DFT results

According to LDA, a neutral Rh interstitial in Y3IrRhPtZn3 (P3) (27-atom cell) has an electronic DOS in a window of about ±0.4 eV centered on the Fermi energy of 0.512 states/eV per atom.